First-principles data

ordered Ge0.2Si0.8C [P3m1, No. 156]
functional: PET-MAD-S 1.6 (machine-learned potential)
mean atomic volume: 10.7 Å³ per atom